Computed values

PtPdMg (P63/mmc, #194); r²SCAN; ΔH_f -0.60 eV/atom